Simulation summary

ωB97M-V//ωB97X-D3(BJ) run on intermediate complex in the gas-phase insertion reaction of NiCl2 with SiF2 forming Ni(SiClF2)Cl, triplet, both the breaking and the forming bonds present (remark: not checked against measurements) finished: enthalpy change from the free reactants at 298 K = -91.5 kJ mol⁻¹
PW6B95-D3(BJ)//ωB97X-D3(BJ) run on reactant complex of the gas-phase protolysis Cu(P(CH3)3)Cp + HCOOH → Cu(P(CH3)3)(HCOO) + CpH, 2S+1 = 1 (remark: not checked against measurements) finished: enthalpy change from the free reactants at 298 K = -32.5 kJ mol⁻¹
PW6B95-D3(BJ)//ωB97X-D3(BJ) run on reactant adduct in the vapor-phase protolysis step RuCl2(CO)3 + HCOOH → Ru(HCOO)Cl(CO)3 + HCl, 2S+1 = 1 (remark: not checked against measurements) finished: enthalpy change from the free reactants at 298 K = -127.9 kJ mol⁻¹
PW6B95-D3(BJ)//ωB97X-D3(BJ) run on the reactant complex of the gas-phase protolysis WCl5 + CH3CH2OH → W(CH3CH2O)Cl4 + HCl, doublet (remark: not checked against measurements; strong spin-orbit coupling is left out) finished: enthalpy change from the free reactants at 298 K = -82.6 kJ mol⁻¹